Task: estimate the vdW-DF3-opt2 result for RhRbSe2 in R-3m.
Answer: mean atomic volume 23.8 Å3/atom

Q: What does DFT (PBEsol) give for AlB2-type TiB2?
A: The N(E) within ~0.4 eV of E_F is 0.138 states/eV per atom, the intraband plasma frequency ω_p (isotropic average) is 3.587 eV, the in-plane Drude plasma frequency is 3.694 eV, the ρ × λ (directional average) is 22.94 10⁻¹⁶ Ω m², the in-plane ρλ product is 21.07 10⁻¹⁶ Ω m² and the (ρλ)_c is 27.89 10⁻¹⁶ Ω m².

Q: What does DFT (PBEsol) give for PtBaTe in I41md?
A: The lattice parameter along the a axis is 4.602 angstrom, the lattice constant c is 15.93 angstrom, the volumetric mass density is 9.058 g cm⁻³, the mean nearest-neighbour distance is 2.930 angstrom and the mean interatomic distance between platinum and its 3 nearest neighbouring atoms is 2.656 angstrom.

Q: What does GW (G0W0 from PBEsol) give for LiTiRhSn in F-43m?
A: The calculated electronic band gap is 1.35 eV.